Calculated properties

Within r²SCAN on HSE06 geometries, a divacancy (V2) (Vac_Ge–Vac_Ge) in Ge-I (at the measured lattice, charge -2, spin 1, about C2h symmetry, nucleus: Ge with 4 Ge at 2.45 to 2.46 Å, 6.71 Å from the atom with the most spin, mean of 2 alike) (remark: the ground state is unsure; probably depends on the cell's size) is found to have a site spin magnetisation (Voronoi-cell integration) of 0.013 electrons.

Within PBE0-D3(BJ)//ωB97X-D3(BJ), the gas-phase dissociative ionization e⁻ + MoCp2H → MoCp2⁺ + H + 2 e⁻ (remark: not checked against measurements) is found to have a thermochemical onset at 0 K of 8.38 eV.

The recoil ejection of F from the surface of (111) face of silicon with one fluorine atom bonded to each outermost atom (single trajectory, topmost F bonded to 1 surface Si atom and given 6.78 eV of kinetic energy along the outward normal, 1.15 nm² supercell, T = 0 K) was studied in r²SCAN molecular dynamics, where its kinetic energy of the fluorine atom's motion normal to the surface at 6.83 fs into the trajectory equals 4.98 eV, its kinetic energy of the fluorine atom's motion normal to the surface at 15.27 fs into the trajectory equals 2.97 eV, its kinetic energy of the fluorine atom's motion normal to the surface at 24.36 fs into the trajectory equals 1.80 eV, its kinetic energy of the fluorine atom's motion normal to the surface at 38.66 fs into the trajectory equals 1.02 eV and its kinetic energy of the fluorine atom's motion normal to the surface at 57.01 fs into the trajectory equals 0.68 eV.

Within r²SCAN-D4/SMD//B3LYP-D4, H3PO4 attack on a Ga(OH)2(H2O)-NH2 cluster representing GaN with Ga–N bond rupture in aqueous medium (3 additional explicit waters, etchant concentration 1 mol/L, via initial coordination of the entering group to the metal) (remark: this method missed its lab check; the change with temperature is unreliable; the metal has fewer neighbors than in many solids, so may react far more easily than its film; the metal may hold too few waters; ωB97M-V's barriers on metals are below measured ones) is found to have a log10 of the Eyring rate constant per bond (s⁻¹) at 80 °C and 1 M etchant of 5.2 and a log10 of the Eyring rate constant per bond (s⁻¹) at 160 °C and 1 M etchant of 6.7.

the gas-phase dissociation SiCl3(OtBu)⁺ → SiCl2(OtBu)⁺ + Cl was studied in ωB97M-V//ωB97X-D3(BJ) (remark: not checked against measurements), where its D(0 K) equals 1.83 eV.

rock-salt SnAs (Fm-3m) (r²SCAN geometry) was studied in HSE06 + Boltzmann transport with a constant mean free path (remark: the same calculation in r2SCAN missed its lab check), where its apparent charge-carrier density from the modulus of the mean Hall constant at 295 K equals 2.42 ×10²² cm⁻³ and its Hall mobility per nanometre of carrier mean free path (T = 295 K) equals 2.68 cm²/(V s).

Within r2SCAN, the 11 non-hydroxyl O atoms (those within 4 Å of the defect) at interstitial H (charge +1; as a hydroxyl; nearest metals Ga at 2.3 Å, Zn at 2.4 Å, Zn at 2.7 Å, Zn at 2.7 Å and Ga at 3.2 Å) in amorphous In-Ga-Zn oxide (In:Ga:Zn = 1:3:2) (remark: not checked against measurements; a learned potential made the glass; without the cell's charged background, about 0.2 eV higher per unit of positive charge) is found to have a mean O 1s ΔBE (initial state, same atoms, defective minus defect-free) of 0.16 eV.

the reaction ScBr* → Sc* + Br* on Al/Sc-terminated Al3Sc(111) precovered with 13.8 Al per nm² (simulation cell of 1.16 nm² in the surface plane) was studied in harmonic transition-state theory on rev-vdW-DF2 (remark: this method missed its lab check on clean surfaces' barriers), where its log10 of the forward rate coefficient in s⁻¹ at 200 °C equals -0.8, its log10 of the forward rate coefficient in s⁻¹ at 300 °C equals 1.5, its log10 of the forward rate coefficient in s⁻¹ at 400 °C equals 3.1 and its base-10 logarithm of the per-site reverse rate constant in s⁻¹ at 300 °C and unit coverages equals 11.3.

the gas-phase reaction e + TaCl2(NH2) → TaCl(NH2) + Cl⁺ + 2e was studied in B2GP-PLYP-D3(BJ)//ωB97X-D3(BJ) (remark: not checked against measurements; a ground state's spin is unsure), where its thermochemical onset at 0 K equals 17.85 eV.

Within DD-PBE0 on HSE06 geometries, a N–N defect pair (N_O–N_O) in α-Al2O3 (R-3c) (charge +2, spin 1, about C1 symmetry, nucleus: Al with 5 O at 1.85 to 1.97 Å and 1 N at 2.01 Å, 2.79 Å from the atom with the most spin) is found to have a ²⁷Al nuclear quadrupole coupling constant (NQCC) of 3.59 MHz and a site spin magnetisation (Voronoi-cell integration) of 0.035 electrons.

Ti(N(CH3)2)3Cp adsorbed on Si/Ti-terminated C54-TiSi2(131) (axes a < b < c) was studied in rev-vdW-DF2 (remark: some starts fell apart, so it may be short-lived), where its shortest adsorbate-to-substrate Ti–Si bond distance equals 2.95 Å, its shortest adsorbate-surface Ti-Ti bond length equals 3.35 Å, its shortest adsorbate-to-substrate N–Ti bond distance equals 2.20 Å, its shortest adsorbate-to-substrate C–Ti bond distance equals 2.33 Å, its longest Ti–N bond in the adsorbed species equals 2.07 Å and its longest C–N bond in the adsorbed species equals 1.48 Å.

the aqueous equilibrium [Fe(H2O)6]³⁺ + P2O7⁴⁻ ⇌ [Fe(HP2O7)(OH)(H2O)3]⁻ + 2 H2O (ligand, in any protonation state: pyrophosphate) was studied in PBE0-D3(BJ)/SMD//B3LYP-D4 with no outer waters (remark: the same calculation in ωB97M-V/SMD missed its lab check; the method's mean absolute error on like measurements is 8.8 log units), where its log10 of the stability constant at 25 °C equals 52.2.